First-principles data

| Formula | System | Theory | Remark | Result |
|---|---|---|---|---|
| diamond(111), with one H on each top C atom, after adsorbing 4.6 H per nm² | 0.88 nm² surface cell | r²SCAN+rVV10 | a rebuilt layer, which a real surface needn't reach; from a provisional projection | avg. ICOHP(C–C) of intact backbonds before modification (lifted surface C bound to 1 added H) -10.78 eV; average ICOHP of the intact back bonds to C after modification, for a lifted surface C atom bonded to 1 added H -17.37 eV |
| O-covered 4H-SiC(11-20) (bare starting surface, 22.4 O nm⁻²) | 1.07 nm² surface cell | r²SCAN+rVV10 | a lower structure may exist; a rebuilt layer, which a real surface needn't reach; from a provisional projection | mean ICOHP of the intact Si–C back bonds before modification, for surface Si bonded to 1 O of the added atoms -7.04 eV; mean ICOHP of the intact Si–C back bonds after modification, for surface Si bonded to 1 added O -7.14 eV |